PBE+D3(BJ) run on AuAlO2 (space group R-3m) finished: calculated widest DOS gap near the Fermi level E_F = 0.542 eV, calculated E_LUMO − E_HOMO = 0.542 eV
r2SCAN+D3(BJ)-ATM run on CuAgBr2 (space group P-4m2, #115) finished: calculated widest DOS gap near the Fermi level E_F = 0.761 eV, calculated E_LUMO − E_HOMO = 0.761 eV
PBEsol run on BiSb3Se4Te2, neutral Bi-on-Se antisite (site 2 of 4) in a sheet, 20-site supercell (remark: doubtful: the moment doesn't fit the electron count, so bands are partly filled on this k-mesh) finished: calculated widest DOS gap near the Fermi level E_F = 0.476 eV, calculated E_LUMO − E_HOMO = 0.000 eV
LDA run on α-Ge3N4, neutral N self-interstitial, 28-site supercell finished: calculated widest DOS gap near the Fermi level E_F = 1.177 eV, calculated E_LUMO − E_HOMO = 0.000 eV
PBE run on HfSiC2 (space group P3m1, #156) finished: calculated widest DOS gap near the Fermi level E_F = 0.767 eV, calculated E_LUMO − E_HOMO = 0.767 eV
PBE0@PBE run on Al4P3As (space group R3m, #160), Ga incorporated on the Al sublattice (site 3 of 4), site fraction 1/16 finished: calculated widest DOS gap near the Fermi level E_F = 2.708 eV, calculated E_LUMO − E_HOMO = 2.708 eV
HSE06 run on LiH2N (space group C2, #5) finished: calculated widest DOS gap near the Fermi level E_F = 4.732 eV, calculated E_LUMO − E_HOMO = 4.732 eV
HSE06 run on LiNbO2 (space group Cmcm, #63), at a (11-20) biaxial strain of -1% finished: calculated widest DOS gap near the Fermi level E_F = 2.461 eV, calculated E_LUMO − E_HOMO = 2.306 eV
HSE06 run on GeBrI (space group P3m1, #156), neutral Br-site vacancy, 27-site supercell finished: calculated widest DOS gap near the Fermi level E_F = 1.142 eV, calculated E_LUMO − E_HOMO = 0.482 eV, total spin moment per cell = 1 Bohr magnetons, maximum local spin moment = 0.114 Bohr magnetons
HSEsol run on ScBi2FeO6 (space group R3), Ti substituting for Bi (site 2 of 2), 1 in 6 finished: calculated widest DOS gap near the Fermi level E_F = 1.432 eV, calculated E_LUMO − E_HOMO = 0.777 eV, total spin moment per cell = 14 Bohr magnetons, maximum local spin moment = 4.194 Bohr magnetons
HSE06@PBE run on GeSiO4 (space group Pc, #7), neutral Ge-on-Si antisite, 24-site supercell finished: calculated widest DOS gap near the Fermi level E_F = 6.303 eV, calculated E_LUMO − E_HOMO = 6.303 eV
r2SCAN run on Mg4Zn3O7 (space group C2/m, #12) finished: calculated widest DOS gap near the Fermi level E_F = 2.734 eV, calculated E_LUMO − E_HOMO = 2.734 eV
HSE06@PBE run on orthorhombic GeS (space group Pnma, #62) finished: calculated widest DOS gap near the Fermi level E_F = 1.767 eV, calculated E_LUMO − E_HOMO = 1.767 eV; vs observed: band gap = 1.8 eV (orthorhombic)
LDA run on 2H-MoTe2 (space group P63/mmc), neutral Mo-on-Te antisite, under +1% of biaxial strain in the (0001) plane, 24-atom cell finished: calculated widest DOS gap near the Fermi level E_F = 0.264 eV, calculated E_LUMO − E_HOMO = 0.000 eV; vs observed: MoTe2 (P63/mmc): band gap = 1.04 eV (unstrained, layered flake in photodetector)
PBE0@PBE run on WMoO4 (space group P-6m2, #187) finished: calculated widest DOS gap near the Fermi level E_F = 1.841 eV, calculated E_LUMO − E_HOMO = 1.841 eV
optB86b-vdW run on Mg4GeSiO8 (space group I-4), neutral Mg vacancy, 28-atom cell finished: calculated widest DOS gap near the Fermi level E_F = 3.831 eV, calculated E_LUMO − E_HOMO = 0.000 eV